Calculated properties

CHGNet 0.3.0 (machine-learned potential) run on Ti₃Ru₂Ir (space group I4/mmm) finished: mean atomic volume = 14.8 Å3/atom
MACE-MPA-0 (machine-learned potential) run on MgCdC₂O₆ (space group R-3), keeping the MgFeC₂O₆ lattice finished: Voigt–Reuss–Hill shear modulus = 53.95 GPa, Young's modulus (Voigt–Reuss–Hill average) = 144.2 GPa, second-order elastic constant C11 = 269.0 GPa, second-order elastic constant C12 = 120.9 GPa, second-order elastic constant C13 = 104.9 GPa, second-order elastic constant C33 = 167.9 GPa
r²SCAN run on Pd2Si5GeP4 (space group P1) finished: mean atomic volume = 17.5 Å3/atom
GAM run on Hf₂AlO (space group P6₃/mmc) finished: mean atomic volume = 15.5 Å3/atom
r2SCAN+D3(BJ) run on IBrCl₂ (space group P-1) finished: harmonic average of the effective mass of holes over crystal directions = 2.191 m_0, Voigt–Reuss–Hill shear modulus = 5.74 GPa, Young's modulus (Voigt–Reuss–Hill average) = 14.55 GPa, Poisson's ratio (Hill) = 0.266
HSE06 run on WIr2Co (space group Ama2) finished: average DOS within approximately ±0.2 eV of the Fermi level = 0.534 states/eV per atom
HSE06 run on BaAgN (space group C2/c), +2.4% uniaxial strain along [010] finished: computed lowest direct band-gap energy E_dir = 1.259 eV
r²SCAN run on bismuth diselenide (space group R-3m) finished: average DOS within approximately ±0.2 eV of the Fermi level = 0.812 states/eV per atom
v2-sregTM run on Ru₇Al (space group Fm-3m) finished: average DOS within approximately ±0.2 eV of the Fermi level = 1.143 states/eV per atom
HSE06+D3 run on C₄H₁₆Cl₆N₂Pt (space group Immm) finished: a-axis length = 7.051 Å, lattice constant b = 9.952 Å, length of lattice vector c = 11.12 Å, ρ = 2.128 g cm⁻³, average nearest-neighbor distance ⟨dNN⟩ = 1.372 Å, shortest C nearest-neighbour distance = 1.086 Å
Stillinger-Weber (force field) run on Cd7HgS6Se2 (space group P3m1) (remark: without LO-TO splitting) finished: ω_max(Γ) = 377 cm-1
rVV10 run on C₁₂F₈N₄S₂ (space group C2/m), at 4.5 GPa (remark: doubtful: the cell may not be fully relaxed) finished: mean atomic volume = 10.7 Å3/atom